DFT results

rev-vdW-DF2//r2SCAN+rVV10 run on otherwise unpassivated InAs(110) surface, reaction H2(g) + Cl* → H* + HCl(g) (exchange with a surface group; the molecule's H atom bonds to the surface group's Cl atom, and the rest of the molecule stays on the surface) at a surface In atom, H on an adjacent As, 1.57 nm² surface cell (remark: not checked against measurements) finished: adsorption energy before reaction (negative if bound) = -0.09 eV, reaction energy after desorption of the gaseous product, relative to the separated reactants = 1.24 eV, reaction energy from separated reactants to adsorbed products, before desorption = 1.00 eV, E_des (product) = 0.24 eV
r2SCAN+rVV10 run on otherwise clean GaP(001)-2×4 with mixed dimers, reaction AsH3(g) + Cl* → AsH2* + HCl(g) (exchange with a surface group; the molecule's H atom bonds to the surface group's Cl atom, and the rest of the molecule stays on the surface) at a surface Ga atom, a neighbouring P bears H, 2.36 nm² cell (remark: not checked against measurements; includes a rearrangement of the surface; that state lies past the path's highest saddle) finished: reactant adsorption energy (negative if bound) = -0.94 eV
HSE06-D3(BJ)//r2SCAN+rVV10 run on chlorinated α-Al2O3(0001), with 5.1 terminal Cl and 5.1 bridging OH per nm², reaction O-H* + Si2Cl6 → O-Si(SiCl3)Cl2* + HCl (first ligand exchange; SiCl3 = trichlorosilyl), 1.37 nm² cell (remark: not checked against measurements) finished: reactant adsorption energy (negative if bound) = -0.44 eV, ΔE from infinitely separated reactants to infinitely separated products = 1.71 eV, reaction energy from isolated reactants to adsorbed products (before desorption) = 1.75 eV, energy cost of releasing the product molecule from the surface into the gas phase = -0.04 eV
RPBE//r2SCAN+rVV10 run on amorphous SiO2 with an OH coverage of 4.1 nm⁻², etch step (*O)3Si(OH) + HF(g) → (*O)3SiF + H2O(g) (HF replacing OH), at one SiO₄ unit with initial-state Si–O distances of 1.60, 1.63, 1.64 and 1.64 Å, lateral cell area 1.45 nm² (remark: not checked against measurements; one patch of a glass that a learned potential made; one site of one small amorphous model; the surface is metastable, as it has a lower form) finished: adsorption energy before reaction (negative if bound) = -0.27 eV
rev-vdW-DF2//r2SCAN+rVV10 run on bare (100) surface of MgO, etch step NF3(g) → F (on 1 Mg) + NF2 (on 3 Mg and 1 O), with the surface's O-Mg and Mg-O parted (NF3 breaking its N-F bond), A_cell = 1.41 nm² (remark: not checked against measurements) finished: reactant adsorption energy (negative if bound) = -0.23 eV, product energy minus the sum of the isolated reactant energies = -0.73 eV
rev-vdW-DF2//r2SCAN+rVV10 run on unpassivated Al(111) surface, reaction CoCp2 → Co(C5H5)* + C5H5* (dissociative adsorption), in-plane supercell area 1.10 nm² (remark: not checked against measurements) finished: adsorption energy before reaction (negative if bound) = -0.82 eV, reaction energy with the separated reactants as the zero of energy, to the product = -1.76 eV, reaction energy ΔE, separated reactants → product, at the most favorable site found = -2.40 eV
rev-vdW-DF2//r2SCAN+rVV10 run on β-Si3N4(0001) (Cl: 6.0 nm⁻², NH: 6.0 nm⁻²), etch step (*N)2(*NH)SiCl + HF(g) → (*N)2SiClF + *NH2 (HF breaking the Si-N back bond (to *NH)), A_cell = 1.50 nm² (remark: not checked against measurements) finished: reactant adsorption energy (negative if bound) = -0.14 eV
ωB97M-V//r2SCAN+rVV10 run on HfF4(100) surface, ligand transfer F* + HCOOH → HCOO* + HF, which hands HCOO to a top Hf atom (originally bonded to 6 F), 1.52 nm² slab cell (remark: not checked against measurements) finished: adsorption energy before reaction (negative if bound) = -1.73 eV, reaction energy from the separated reactants to the adsorbed products, before desorption = -1.15 eV, ΔE_rxn (separated reactants → separated products, lowest-energy surface configuration found) = -0.56 eV
r2SCAN+rVV10 run on otherwise unpassivated AlN(10-10) surface, reaction SiH4(g) + NH2* → NH(SiH3)* + H2(g) (exchange with a surface group; the two bonds swap partners) at a surface Al atom, H on an adjacent N, 1.23 nm² surface cell (remark: not checked against measurements) finished: adsorption energy before reaction (negative if bound) = -0.67 eV
r2SCAN+rVV10 run on Si(100)-(2×1):H, one H per surface dimer atom, reaction Si-H* + CoCp(CO)2 → Si-Co(CO)2* + CpH (ligand exchange on a hydrogen-ended surface), in-plane supercell area 1.18 nm² (remark: not checked against measurements) finished: adsorption energy before reaction (negative if bound) = -0.42 eV, reaction energy after desorption of the gaseous product, relative to the separated reactants = 0.35 eV, reaction energy from separated reactants to adsorbed products, before desorption = -0.71 eV, E_des (product) = 1.07 eV
rev-vdW-DF2//r2SCAN+rVV10 run on otherwise clean GaN(10-10), reaction NH3(g) + CH3* → NH2* + CH4(g) (exchange with a surface group; the molecule's H atom bonds to the surface group's C atom, and the rest of the molecule stays on the surface) at a surface Ga atom, a neighbouring N bears H, 1.32 nm² cell (remark: not checked against measurements) finished: adsorption energy before reaction (negative if bound) = -1.52 eV, reaction energy after desorption of the gaseous product, relative to the separated reactants = -0.41 eV, reaction energy from separated reactants to adsorbed products, before desorption = -0.62 eV, E_des (product) = 0.21 eV
r2SCAN+rVV10 run on clean zb ZnS(110) slab, etch step ClF3(g) → ClF2 (on 1 S and 1 Zn) + F (on 1 Zn) (ClF3 breaking its Cl-F bond), 1.22 nm² slab cell (remark: not checked against measurements) finished: adsorption energy before reaction (negative if bound) = -1.23 eV, reaction energy with the separated reactants as the zero of energy = -1.50 eV
RPBE//r2SCAN+rVV10 run on bare (010) surface of β-Ga2O3, ligand transfer O* + Htfac → O-H* + tfac* (tfac = trifluoroacetylacetonate), which hands tfac to a top Ga atom (originally bonded to 3 O), 1.37 nm² slab cell (remark: not checked against measurements; the surface is metastable, as it has a lower form) finished: adsorption energy before reaction (negative if bound) = 0.13 eV, reaction energy with the separated reactants as the zero of energy = -1.37 eV, reaction energy from the separated reactants to the product, in the surface's lowest form found = -1.94 eV
RPBE//r2SCAN+rVV10 run on α-AlF3(01-12) at the hexacoordinated surface site, ligand transfer F* + Zn(C2H5)2 → C2H5* + ZnF(C2H5), which hands C2H5 to a top Al atom (originally bonded to 6 F), 1.92 nm² slab cell (remark: not checked against measurements) finished: adsorption energy before reaction (negative if bound) = 0.34 eV, ΔE_r from isolated reactants to desorbed products = 0.94 eV
RPBE//r2SCAN+rVV10 run on bare (001) face of tetragonal-phase SrTiO3, terminated by a TiO2 plane, etch step Br2(g) → Br (on 1 O) + Br (on 1 Ti) (Br2 breaking its Br-Br bond), 1.21 nm² slab cell (remark: not checked against measurements) finished: adsorption energy before reaction (negative if bound) = -0.19 eV, reaction energy with the separated reactants as the zero of energy = 0.11 eV
rev-vdW-DF2//r2SCAN+rVV10 run on LaF3(0001), ligand transfer F* + Al(CH3)3 → CH3* + AlF(CH3)2, which hands CH3 to a top La atom (originally bonded to 9 F; already with 2 CH3 in place of as many F), 1.33 nm² cell (remark: not checked against measurements) finished: adsorption energy before reaction (negative if bound) = -1.28 eV, reaction energy from the separated reactants to the adsorbed products, before desorption = -0.06 eV
HSE06-D3(BJ)//r2SCAN+rVV10 run on H/Ge(001)-(2×1), H-covered everywhere but the reaction site, reaction GeCl4(g) → GeCl3* + Cl* (dissociative adsorption) at the two atoms of one dimer (bare Ge and bare Ge), in-plane supercell area 2.56 nm² (remark: not checked against measurements) finished: adsorption energy before reaction (negative if bound) = -0.63 eV, reaction energy with the separated reactants as the zero of energy, to the product = -2.76 eV
rev-vdW-DF2//r2SCAN+rVV10 run on clean GaAs(111)A-2×2, reaction H2S(g) → SH* + H* (dissociative adsorption; SH goes to the Ga atom and H to the As atom) at two bonded surface atoms (bare Ga and bare As), 1.66 nm² cell (remark: not checked against measurements) finished: adsorption energy before reaction (negative if bound) = -0.36 eV, reaction energy with the separated reactants as the zero of energy, to the product = -0.45 eV
rev-vdW-DF2//r2SCAN+rVV10 run on m-ZrO2(001) surface hydroxylated with 7.5 bridge-bonded OH per nm², reaction O-H* + Ta(NtBu)(NEt2)3 → O-Ta(NtBu)(NEt2)2* + HNEt2 (first ligand exchange), in-plane supercell area 1.07 nm² (remark: not checked against measurements) finished: adsorption energy before reaction (negative if bound) = -1.38 eV, reaction energy after desorption of the gaseous product, relative to the separated reactants = -0.84 eV, reaction energy ΔE, separated reactants → separated products, at the most favorable site found = -2.10 eV, reaction energy from separated reactants to adsorbed products, before desorption = -1.52 eV, E_des (product) = 0.68 eV
HSE06-D3(BJ)//r2SCAN+rVV10 run on hydroxylated bixbyite In2O3(111), with 3.4 bridging OH per nm², reaction O-H* + ZrCp(NMe2)3 → O-Zr(C5H5)(NMe2)2* + HNMe2 (first ligand exchange), 1.78 nm² cell (remark: not checked against measurements) finished: adsorption energy before reaction (negative if bound) = -1.76 eV, reaction energy after desorption of the gaseous product, relative to the separated reactants = -1.01 eV, reaction energy ΔE, separated reactants → separated products, at the most favorable site found = -2.12 eV, reaction energy from separated reactants to adsorbed products, before desorption = -1.88 eV, E_des (product) = 0.87 eV
ωB97M-V//r2SCAN+rVV10 run on bare InP(110) surface, etch step *InCl + HCl(g) → *InCl-Cl + H (on 1 P), where Cl is shared with In (HCl splitting its H-Cl bond; once the site has reacted with 1 HCl), 1.47 nm² slab cell (remark: not checked against measurements) finished: adsorption energy before reaction (negative if bound) = -0.67 eV
RPBE//r2SCAN+rVV10 run on bare AlAs(001)-c(4×4)β, reaction Si2H6(g) → SiH3* + SiH3* (dissociative adsorption) at the two atoms of one dimer (bare As and bare As), central dimer of the block, 1.28 nm² supercell (remark: not checked against measurements) finished: reactant adsorption energy (negative if bound) = 0.34 eV
rev-vdW-DF2//r2SCAN+rVV10 run on clean In-adatom InN(0001)-(2×2) surface, reaction PH3(g) → PH2* + H* (dissociative adsorption; PH2 goes to the In rest atom and H to the In adatom) at an adatom and the nearest rest atom (bare In and bare In), in-plane supercell area 1.30 nm² (remark: not checked against measurements; its electronic state is in doubt; the surface has already gained unpaired spins) finished: adsorption energy before reaction (negative if bound) = -0.79 eV
ωB97M-V//r2SCAN+rVV10 run on uncovered monoclinic HfO2(-111), reaction Sn(NMe2)4 → Sn(NMe2)3* + NMe2* (dissociative adsorption), in-plane supercell area 1.31 nm² (remark: not checked against measurements) finished: adsorption energy before reaction (negative if bound) = -3.61 eV, reaction energy with the separated reactants as the zero of energy, to the product = -3.10 eV, reaction energy ΔE, separated reactants → product, at the most favorable site found = -3.84 eV